Calculated properties

compound, space group, system, functional, result
m-HfO₂, -, "pair made of a hydrogen interstitial defect and scandium incorporated on the hafnium sublattice (Hᵢ–Sc_Hf), spin-polarized, total moment 1 μB at charge state +1 and 0 μB at charge state 0", HISS, mass-weighted atomic displacement between the relaxed +1 and 0 charge states 3.62 amu^½ Å; maximum displacement of any atom between the q = +1 and q = 0 geometries 0.18 Å
β-Si3N4, P63/m, "Nb on Si's site, net spin 2 μB at charge -1 and 1 μB at charge -2", HSE06, mass-weighted atomic displacement between the relaxed -1 and -2 charge states 2.17 amu^½ Å; maximum displacement of any atom between the q = -1 and q = -2 geometries 0.17 Å